Simulation summary

crystal	space group	case	method	remark	result
kochkarite (PbBi4Te7)	-	+2.4% strain applied along the [11-20] axis	PET-OMAD-S+D3(BJ) (machine-learned potential)	-	total energy per atom referenced to zero strain 1.403 meV atom⁻¹; applied uniaxial stress (σ > 0 for tension) 0.617 GPa
PtPdSi	F-43m, no. 216	(001) in-plane biaxial strain of +3%, no out-of-plane cell relaxation	PBEsol	doubtful	total energy per atom referenced to zero strain 31.35 meV atom⁻¹
Cd2Hg2SeSTe2	Pmm2, no. 25	-2.25% (010) biaxial strain	PBE+D4	-	total energy per atom referenced to zero strain 6.654 meV atom⁻¹; average in-plane stress (tensile positive) -1.492 GPa
Ti2PbC MAX phase	-	(0001) in-plane biaxial strain of +1.5%, no out-of-plane cell relaxation	PET-OMAD-S (machine-learned potential)	-	total energy per atom referenced to zero strain 6.848 meV atom⁻¹; average in-plane stress (tensile positive) 4.637 GPa
AlGaHfMoO8	Cm	-1.2% biaxial strain in the (010) plane	vdW-DF-C09	-	total energy per atom referenced to zero strain 3.741 meV atom⁻¹; average in-plane stress (tensile positive) -4.093 GPa
BaSrPb2O6	Imm2, no. 44	applied [100]–[010] shear of +4.5%	PBEsol	-	total energy per atom referenced to zero strain 3.169 meV atom⁻¹; tangential stress 1.519 GPa
titanium nitride	-	(110) in-plane biaxial strain of +3%, no out-of-plane cell relaxation	MEAM (force field)	-	total energy per atom referenced to zero strain 37.93 meV atom⁻¹; average in-plane stress (tensile positive) 19.69 GPa
brookite titanium dioxide	Pbca, no. 61	-1% strain applied along the [001] axis	Buckingham (force field)	-	total energy per atom referenced to zero strain 0.691 meV atom⁻¹; applied uniaxial stress (σ > 0 for tension) -2.103 GPa
Mg4GeSiO8	P3m1, no. 156	+3% (0001) biaxial strain	LDA	-	total energy per atom referenced to zero strain 12.75 meV atom⁻¹; average in-plane stress (tensile positive) 6.148 GPa
YSc2N3	P-3m1, no. 164	-1% strain applied along the [0001] axis	PBEsol	-	total energy per atom referenced to zero strain 1.368 meV atom⁻¹; applied uniaxial stress (σ > 0 for tension) -3.613 GPa
2H-copper scandium oxide	-	-2% (0001) biaxial strain	PET-OMat-S (machine-learned potential)	-	total energy per atom referenced to zero strain 7.470 meV atom⁻¹; average in-plane stress (tensile positive) -4.695 GPa
Bi2FeAlO6	R3, no. 146	+1.5% strain applied along the [0001] axis	MACE-MPA-0 (machine-learned potential)	not the ground state	total energy per atom referenced to zero strain 1.341 meV atom⁻¹; applied uniaxial stress (σ > 0 for tension) 2.288 GPa
Hf2RuNi	P4/mmm, no. 123	+1% (001) biaxial strain	PET-OMAD-S (machine-learned potential)	-	total energy per atom referenced to zero strain 2.503 meV atom⁻¹; average in-plane stress (tensile positive) 2.417 GPa
LaYCr2O6	R3, no. 146	+1% strain applied along the [0001] axis	MACE-MPA-0 (machine-learned potential)	-	total energy per atom referenced to zero strain 0.594 meV atom⁻¹; applied uniaxial stress (σ > 0 for tension) 1.573 GPa
Ga4SbAs2P	P-42m, no. 111	+2% (001) biaxial strain	GFN1-xTB (tight binding)	-	total energy per atom referenced to zero strain 4.811 meV atom⁻¹; average in-plane stress (tensile positive) 1.509 GPa
wurtzite SiGe	-	+2.4% (0001) biaxial strain	Tersoff (force field)	-	total energy per atom referenced to zero strain 14.72 meV atom⁻¹; average in-plane stress (tensile positive) 4.451 GPa
Ca2SnSb	Amm2, no. 38	+2.4% (010) biaxial strain	LDA	doubtful	total energy per atom referenced to zero strain 8.030 meV atom⁻¹
Li2MgZrO4	I-4m2, no. 119	+0.8% strain applied along the [001] axis	PBEsol	-	total energy per atom referenced to zero strain 0.188 meV atom⁻¹; applied uniaxial stress (σ > 0 for tension) 0.705 GPa
CoAgAl2	P4/mmm, no. 123	-3.6% (001) biaxial strain	PET-OMat-S (machine-learned potential)	-	total energy per atom referenced to zero strain 11.10 meV atom⁻¹; average in-plane stress (tensile positive) -3.691 GPa
La3Sc3Tl2C2	P-4m2	+1.5% biaxial strain in the (001) plane	PBEsol	-	total energy per atom referenced to zero strain 4.169 meV atom⁻¹; average in-plane stress (tensile positive) 1.988 GPa
SrCaZr2O6	I-42m	+2% uniaxial strain along [001]	SevenNet-l3i5 (machine-learned potential)	-	total energy per atom referenced to zero strain 4.996 meV atom⁻¹; applied uniaxial stress (σ > 0 for tension) 5.580 GPa
PdNi3Ge2Si2	Pm, no. 6	(100) in-plane biaxial strain of +2.4%, no out-of-plane cell relaxation	PBEsol	doubtful	total energy per atom referenced to zero strain 15.66 meV atom⁻¹
rhombohedral antimony	-	(0001) in-plane biaxial strain of -1.5%, no out-of-plane cell relaxation	PBE	-	total energy per atom referenced to zero strain 5.267 meV atom⁻¹; average in-plane stress (tensile positive) -1.724 GPa
CoNiO3	R-3	-3% biaxial strain in the (0001) plane	CHGNet 0.3.0 (machine-learned potential)	-	total energy per atom referenced to zero strain 7.936 meV atom⁻¹; average in-plane stress (tensile positive) -4.755 GPa
TaNbCo6	P-6m2, no. 187	-2.4% strain applied along the [0001] axis	PET-OMat-S (machine-learned potential)	-	total energy per atom referenced to zero strain 7.268 meV atom⁻¹; applied uniaxial stress (σ > 0 for tension) -8.301 GPa
MgCd7Se3Te5	Cm, no. 8	+1% strain along [010], no Poisson relaxation	PBE	-	total energy per atom referenced to zero strain 0.536 meV atom⁻¹; applied uniaxial stress (σ > 0 for tension) 0.556 GPa
o-hafnia	Pca2_1, no. 29	-2.4% strain applied along the [010] axis	PET-MAD-S 1.6 (machine-learned potential)	-	total energy per atom referenced to zero strain 6.874 meV atom⁻¹; applied uniaxial stress (σ > 0 for tension) -8.024 GPa
Cu2InAlO4	C2/m, no. 12	-1% strain applied along the [100] axis	PBE	-	total energy per atom referenced to zero strain 1.039 meV atom⁻¹; applied uniaxial stress (σ > 0 for tension) -2.673 GPa
CdPTe3	C2/m	-4.5% biaxial strain in the (001) plane, other dimensions held	PBE+D3(BJ)	doubtful	total energy per atom referenced to zero strain 34.31 meV atom⁻¹
alpha-quartz silica	-	+2.25% strain applied along the [0001] axis	PBEsol	-	total energy per atom referenced to zero strain 1.450 meV atom⁻¹; applied uniaxial stress (σ > 0 for tension) 1.919 GPa
LiSbSe2	-	sheet, biaxially strained in plane by +1%	revTPSS	-	total energy per atom referenced to zero strain 1.815 meV atom⁻¹; average in-plane stress (tensile positive) 1.431 N/m
Cs2FCl	R-3m	+2.4% biaxial strain in the (0001) plane	PBE+D3	-	total energy per atom referenced to zero strain 2.568 meV atom⁻¹; average in-plane stress (tensile positive) 0.464 GPa